First-principles data

| Crystal | Symmetry | Case | Functional | N(E) within ~0.2 eV of EF [states/eV per atom] |
|---|---|---|---|---|
| Ti3MoIr | Cmcm | (001) surface, 8.8 Å film | r2SCAN | 0.824 |